Calculated properties

Crystal  Case  Theory  Sc–I interatomic distance (central atom to ligand) [Å]  I-Sc-I bond angle [deg]
gaseous ScI2⁺  singlet, cation of: scandium diiodide  ωB97X-D3(BJ)  2.515  117